Simulation summary

formula  system  theory  Li–O nearest-neighbour bond length for charge -1 [Å]  distance of the Li atom from the lattice site, charge -1 [Å]
normal spinel MgAl2O4  Li_Al  DFT-r2SCAN  1.93  0.19